DFT results

Ti2Si2TeSe (P4mm) / r²SCAN (remark: doubtful: it relaxed to a cell whose proportions differ from the given one's by over 8%) / DOS near EF (about ±0.2 eV) 0.265 states/eV per atom / Hill shear modulus 41.77 GPa / Hill Young's modulus EH 98.08 GPa / elastic constant C11 217.1 GPa / elastic constant C12 53.65 GPa / elastic constant C13 23.10 GPa
V4MoAl (P4/mmm, no. 123) / LDA / DOS near EF (about ±0.2 eV) 0.774 states/eV per atom
HfPdAl2 (P4/mmm, no. 123) / HISS / DOS near EF (about ±0.2 eV) 0.309 states/eV per atom / Fermi velocity averaged over the Fermi surface 8.061 10⁵ m/s
Ti2IrAg (P4/mmm, no. 123), constrained to the Sc2IrAg lattice / LDA+SOC / DOS near EF (about ±0.2 eV) 1.220 states/eV per atom / Fermi velocity averaged over the Fermi surface 2.262 10⁵ m/s
half-Heusler CuMgBi (F-43m) / r²SCAN / DOS near EF (about ±0.2 eV) 0.156 states/eV per atom / Fermi velocity averaged over the Fermi surface 7.625 10⁵ m/s
Y2B (R-3m, no. 166) / HSE06 / DOS near EF (about ±0.2 eV) 0.774 states/eV per atom / Fermi velocity averaged over the Fermi surface 2.634 10⁵ m/s
Nb2VC3 (P-3m1, no. 164) / revTPSS / DOS near EF (about ±0.2 eV) 0.424 states/eV per atom
Nb5Mo3 (P4/mmm, no. 123), +2% equibiaxial strain in (100) / r²SCAN / DOS near EF (about ±0.2 eV) 0.827 states/eV per atom / strain energy per atom 16.77 meV per atom / mean in-plane stress (negative in compression) 7.290 GPa
PdSbAs (Pmn21), +1.6% biaxial strain in the (001) plane / r2SCAN-L / DOS near EF (about ±0.2 eV) 0.402 states/eV per atom / strain energy per atom 5.930 meV per atom / mean in-plane stress (negative in compression) 2.712 GPa
WMo (C2/m, no. 12), constrained to the TaMo lattice / TASK / DOS near EF (about ±0.2 eV) 0.463 states/eV per atom
CaPd3Au2 (P6/mmm, no. 191) / WC / DOS near EF (about ±0.2 eV) 0.472 states/eV per atom
Ti4S3O3 (C2, no. 5) / PBEsol+SOC / DOS near EF (about ±0.2 eV) 0.635 states/eV per atom / largest on-site spin moment 0.236 μB / largest single-atom μ_orb (magnitude) 0.003 μB
YPtGe3 (I4mm, no. 107) / HSE06 / DOS near EF (about ±0.2 eV) 0.225 states/eV per atom
ScTaAl4 (F-43m, no. 216) / vdW-DF-cx / DOS near EF (about ±0.2 eV) 0.278 states/eV per atom / Hill shear modulus 96.67 GPa / Hill Young's modulus EH 229.4 GPa / elastic constant C11 261.0 GPa / elastic constant C12 52.56 GPa / elastic constant C44 91.95 GPa
Ti2VAl2 (Amm2, no. 38) / r²SCAN / DOS near EF (about ±0.2 eV) 0.826 states/eV per atom / direction-averaged ωp 3.362 eV / product of resistivity and electron mean free path, averaged over directions 13.17 10⁻¹⁶ Ω m²
MgCuAl (Imma), at 5 GPa / HSE06 / DOS near EF (about ±0.2 eV) 0.190 states/eV per atom
TaAu2 (I4/mmm), on the lattice of HfAu2 / optB88-vdW / DOS near EF (about ±0.2 eV) 0.908 states/eV per atom / Fermi velocity averaged over the Fermi surface 3.387 10⁵ m/s
Lu2AsBi (R-3m), +2.4% biaxial strain in the (0001) plane / WC / DOS near EF (about ±0.2 eV) 0.164 states/eV per atom / Fermi velocity averaged over the Fermi surface 6.812 10⁵ m/s
MgPd5P (P4/mmm) / LDA / DOS near EF (about ±0.2 eV) 0.356 states/eV per atom
YAu5 (F-43m) / WC / DOS near EF (about ±0.2 eV) 0.539 states/eV per atom
LuZrZn6 (P-6m2) / HISS+SOC / DOS near EF (about ±0.2 eV) 0.323 states/eV per atom
CsInBr3 (Fm-3m, no. 225), constrained to the CsInCl3 lattice / PBEsol / DOS near EF (about ±0.2 eV) 0.187 states/eV per atom
Mo2SiGe3 (Amm2) / SCAN / DOS near EF (about ±0.2 eV) 0.104 states/eV per atom
Ni7Ge (Fm-3m) / PBEsol / DOS near EF (about ±0.2 eV) 1.301 states/eV per atom / DOS spin polarization near EF -62.99 % / largest on-site spin moment 0.554 μB
LiTe2S (Cm, no. 8) / r2SCAN+SOC / DOS near EF (about ±0.2 eV) 0.342 states/eV per atom / Fermi velocity averaged over the Fermi surface 3.723 10⁵ m/s
Pt2Cu5Ni (I4/mmm, no. 139), (100)-plane biaxial strain: +2%, cell clamped out of plane / HSE06 (remark: doubtful: the average over energy may be far from the value at the Fermi level itself, and can even change the other way) / DOS near EF (about ±0.2 eV) 0.370 states/eV per atom
Pd3In (P63/mmc, no. 194) / HSE06 / DOS near EF (about ±0.2 eV) 0.292 states/eV per atom
Ta2W4Mo (R-3m, no. 166), [0001] axis strained uniaxially by -0.8% / PBEsol / DOS near EF (about ±0.2 eV) 0.399 states/eV per atom / strain energy per atom 0.961 meV per atom / axial stress under uniaxial loading (tensile positive) -2.451 GPa
MnCo2Ga3 (P4/mmm, no. 123) / HLE17 / DOS near EF (about ±0.2 eV) 0.576 states/eV per atom / DOS spin polarization near EF -11.58 % / largest on-site spin moment 3.540 μB
rock-salt cadmium selenide, -2% equibiaxial strain in (001) / r²SCAN / DOS near EF (about ±0.2 eV) 0.135 states/eV per atom / strain energy per atom 8.833 meV per atom / mean in-plane stress (negative in compression) -3.037 GPa
Hf2Mo3Pt (R-3m, no. 166), constrained to the Hf2Ta3Pt lattice / HSEsol / DOS near EF (about ±0.2 eV) 0.754 states/eV per atom
WTa2VC3 (R3m, no. 160) / PBEsol / DOS near EF (about ±0.2 eV) 0.427 states/eV per atom / Hill shear modulus 140.1 GPa / Hill Young's modulus EH 364.5 GPa / elastic constant C11 543.5 GPa / elastic constant C12 163.7 GPa / elastic constant C13 208.3 GPa